Computed values

With HSE06, we obtain for Li replacing Ga in hexagonal gallium mononitride (net magnetization 1 μB (q = -1), 0 μB (q = -2)) (remark: such values missed their lab check) an emission width at 0 K (electron capture at charge -1) of 0.47 eV.